Within r2SCAN, NbAuGe (space group Pnma, no. 62) is found to have a density of 11.73 g/cm³, an energy above competing phases of 177 meV/atom, a cohesive energy of 4.71 eV/atom and a states at Fermi level of 0.18 per eV per atom.
Ni$_{3}$Rh$_{5}$Pt (space group Cmmm, no. 65) was studied in r2SCAN, where its density equals 12.60 g/cm³, its energy above competing phases equals 39 meV/atom, its cohesive energy equals 5.21 eV/atom and its states at Fermi level equals 1.24 per eV per atom.
Within r2SCAN, FeGa$_{2}$ (space group I$\bar{4}$2d, no. 122) is found to have a density of 7.66 g/cm³, an energy above competing phases of 127 meV/atom and a cohesive energy of 3.43 eV/atom.
Within r²SCAN+rVV10, Ba$_{2}$Mg(BO$_{3}$)$_{2}$ (space group R$\bar{3}$m, no. 166) is found to have a density of 5.13 g/cm³, an energy above competing phases of -48 meV/atom and a cohesive energy of 6.35 eV/atom.
Within r2SCAN, CaZnAl (space group P6$_{3}$/mmc, no. 194) is found to have a density of 3.36 g/cm³, an energy above competing phases of 40 meV/atom, a cohesive energy of 2.68 eV/atom and a states at Fermi level of 0.36 per eV per atom.
Sr$_{3}$S$_{2}$I$_{2}$ (space group R$\bar{3}$m, no. 166) was studied in r²SCAN+rVV10, where its density equals 4.08 g/cm³, its energy above competing phases equals 37 meV/atom and its cohesive energy equals 4.35 eV/atom.
Within r2SCAN, CsZnAsSe$_{4}$ (space group I$\bar{4}$, no. 82) is found to have a density of 4.14 g/cm³ and a cohesive energy of 2.74 eV/atom.
Within r2SCAN, YCr4Al8 (space group I4/mmm) is found to have a density of 4.04 g/cm³, an energy above competing phases of -4 meV/atom, a cohesive energy of 3.91 eV/atom and a states at Fermi level of 0.28 per eV per atom.